Calculated properties

With PET-OMat-S (machine-learned potential), we obtain for MgZn3C4N8 [C2] a Hill-averaged shear modulus G_H of 20.34 GPa, a polycrystalline Young's modulus (Hill) of 55.40 GPa, a highest Γ-point phonon frequency of the simulation cell of 2111 cm⁻¹, an energy relative to the composition-weighted average of ZnCN2 and MgCN2 in their I-42d forms of 0.836 meV atom⁻¹, a Voigt-Reuss-Hill Poisson ratio ν_VRH of 0.362 and a longitudinal wave velocity of the polycrystalline aggregate of 5.732 km/s.
In experiments on Li (Im-3m), the work function is 2.93 eV (polycrystal, field emission). Calculations on the (0001) 9R Li surface [R-3m] (5.0-Å-thick slab) with hybrid DFT (HSE06) (remark: doubtful) yield a work function φ of 3.35 eV.
With DFT (r2SCAN), we obtain for tetragonal Ta2Ga [I4/mmm] an a-axis length of 3.415 Å, a c-axis length of 8.754 Å, a volumetric mass density of 14.04 g cm⁻³, an average nearest-neighbour interatomic distance of 2.814 Å and a Ta–neighbour distance averaged over the 10 closest atoms of 2.842 Å.
With WC, we obtain for YGaO3 [R-3c] a harmonic mean of the directional hole effective masses of 1.088 m0.
Calculations on the (001) surface of ZrPdGe [Pnma] (7.7 Å film) with r2SCAN+D3(BJ)-ATM yield a surface energy σ of 2.44 J m-2.
Calculations on a neutral Ca-on-Ti antisite (site 2 of 2) in CaPbTi2O6 [P4mm] (40-atom cell, from the pure elements) with DFT (r2SCAN) (remark: doubtful) yield an E_form of 7.03 eV.
Calculations on a two-dimensional crystal of Ge2Si10H3 (Br substituted for the outermost H atoms) with TM yield an electron affinity of 4.68 eV.
Calculations on S at the O position in rhombohedral SrB2MnO6 [R-3] (substitution level 1/24) with DFT (r2SCAN) yield a cell spin magnetic moment of 12 μB and a maximum local spin moment of 2.686 μB.
Calculations on a neutral Pd monovacancy (next to 4 Ag and 8 Pd) in tetragonal Pd6AuAg [P4/mmm] (periodic cell with 32 atoms) with r2SCAN+SOC yield an electronic density of states near the Fermi level (within about 0.4 eV) of 1.126 states/eV per atom.
Calculations on a neutral Y monovacancy in tetragonal YCu2Ga2 [I4/mmm] (25-atom cell, μ_i = μ_i(pure element)) with TM (remark: doubtful: it includes the strain energy of another functional's geometry) yield an E_form of 4.92 eV.
Calculations on Sn at the Bi position in hexagonal K4Na2AsBi [P-6m2] (substitution level 1/4) with DFT (r2SCAN) yield a ΔE_sub of 1.58 eV.
With hybrid DFT (HSE06), we obtain for a neutral La monovacancy in monoclinic LaScO3 [P21/m] (30-atom cell, μ_i = μ_i(pure element)) an E_form of 14.24 eV.
Calculations on tetragonal RuCo2GeSi2 [P4mm] with DFT (r2SCAN) (remark: doubtful) yield a lowest ω_opt(Γ) (< 0 if imaginary) of 106.4 cm⁻¹.
Calculations on In at the Fe position in tetrataenite (NiFe) (substitution level 1/16) with PBEsol+DMFT yield a max. long-lived d moment (PM state) of 2.329 μB and a largest instantaneous d-shell magnetic moment of 2.637 μB.
With AM05, we obtain for the (100) tetragonal LaAuZn2Ge surface [I4mm] (4.2-Å-thick slab) (remark: doubtful: it includes the strain energy of another functional's geometry) a surface energy σ of 1.40 J m-2.
Calculations on Si substituting for Se in cinnabar-type HgSe [P3221] (1 in 12) with SevenNet-l3i5+D3(BJ) (machine-learned potential) yield a ΔE_sub of 1.72 eV.
Calculations on the (001) surface of B-Ta2O5 [C2/c] (8.1 Å film) with HSEsol yield an ionisation energy of 9.53 eV.
With DFT (r2SCAN), we obtain for Au at the Pd position (13-fold site) in tetragonal Zr3Pd2Zn [P4mm] (substitution level 1/8) an a-axis length of 3.308 Å, a c-axis length of 10.21 Å, an average distance from the dopant site to its 13 nearest neighbors of 2.975 Å and a relative change in volume per atom of 0.687 %.
With DFT (PBEsol), we obtain for the (100) surface of CaRuIrSi2 [I-4m2] (6.2 Å film) a work function φ of 4.36 eV.
Calculations on a neutral Zr vacancy (6-fold site) in Zr3Ge2 [P4/mbm] (30-atom cell, Zr-rich) with DFT (LDA) (remark: doubtful: it includes the strain energy of another functional's geometry) yield an E_form of 3.95 eV.
With DFT (r2SCAN), we obtain for Li at the Zn position (next to 4 Ta and 8 Zn) in tetragonal TaCuZn2 [P4mm] (substitution level 1/16) an a-axis length of 2.810 Å, a c-axis length of 7.190 Å, an average distance from the dopant site to its 12 nearest neighbors of 2.755 Å and a relative change in volume per atom of -0.025 %.
With DFT (r2SCAN), we obtain for a neutral Na-on-La antisite (site 1 of 2) in rhombohedral NaLa2NbO6 [R3] (periodic cell with 30 atoms) a calculated maximum bandgap in the neighbourhood of the Fermi energy of 2.622 eV and a calculated HOMO-LUMO gap of 0.948 eV.
Calculations on monoclinic CaOBr [C2/m] with r2SCAN+D3(BJ) yield a formation energy per atom of -2.34 eV per atom.
With N12, we obtain for Fe at the Sn position in rocksalt SnTe [Fm-3m] (substitution level 1/16) a cell spin magnetic moment of 4 μB and a maximum local spin moment of 2.963 μB.
With r2SCAN+D4, we obtain for the (010) surface of CdHg2SeTe2 [Cmc21] (3.9 Å film) an ionisation energy of 5.39 eV.
With DFT (PBEsol), we obtain for cubic Cs2GeBr6 [Fm-3m] (remark: doubtful) a harmonic mean of the directional hole effective masses of 1.169 m0.
With DFT (PBEsol), we obtain for the (100) surface of WCr5 [C2/m] (8.6 Å film) a surface energy σ of 3.72 J m-2.
With DFT (LDA), we obtain for Pb at the Ti position in tetragonal TiAl3N4 [I4/mmm] (20% Pb doping) an electronic density of states near the Fermi level (within about 0.4 eV) of 0.278 states/eV per atom.
Calculations on tetragonal ordered Sc0.25In0.5Al0.25N [I-4] with r2SCAN+D3(BJ) yield a cell volume per atom of 13.7 A^3/atom.
With SevenNet-0 (machine-learned potential), we obtain for a neutral Ni-on-Co antisite in trigonal CoNi [P-3m1] (36-atom supercell, Ni-rich conditions) an E_form of 0.13 eV.
Calculations on a neutral Co monovacancy (14-fold site) in tetragonal Fe3Co4 [I4/mmm] (35-atom supercell, Fe-rich conditions) with MS-B86bl (remark: doubtful: it includes the strain energy of another functional's geometry) yield an E_form of 1.86 eV.
With DFT (r2SCAN), we obtain for Co4Fe3Ni [P-4m2] a net spin moment of 2.03 Bohr magnetons per atom.